SnZn₃O₄ in P3m1, No. 156 by MACE-MPA-0 (machine-learned potential) → c11 139.1 GPa, c12 74.84 GPa, c13 49.90 GPa, c33 152.2 GPa, c44 -27.10 GPa
Pd2GeSi in C222 by SevenNet-l3i5 (machine-learned potential) (remark: doubtful: it relaxed to a cell whose proportions differ from the given one's by over 8%) → atomic volume 15.7 Å³ per atom
ordered W₀.₂₅Mo₀.₇₅ in P4/mmm, No. 123, (001) in-plane biaxial strain of -0.75% by MACE-MPA-0 (machine-learned potential) → strain energy 3.323 meV/atom, mean in-plane stress (negative in compression) -4.551 GPa
ordered Cd₀.₇₅Zn₀.₂₅S in P3m1, No. 156, (0001) in-plane biaxial strain of -1.2% by PET-OMAD-S (machine-learned potential) → strain energy 2.162 meV/atom, mean in-plane stress (negative in compression) -1.234 GPa